trimethylsilylated α-cristobalite SiO$_2$(101) (2.4 OSiMe3/nm², 2.4 OH/nm²), surface C atom (bonded to 3 H, and to C of the adsorbate; 1.4 Å below the adsorbate-free surface's top heavy atom) beside reacted hexafluoroacetylacetone (enol) (turned into C6H5F6O2 (with CH3 from the slab, on Si)), areal coverage of 0.61 per square nanometer | PBEsol ΔSCF on r2SCAN+rVV10 geometries (remark: its lab check passed, but had no case like this; one of several forms of this termination; other products may be lower) | C 1s XPS binding energy referred to the vacuum level of the surface before adsorption and calibrated to a single measured peak: 289.62 eV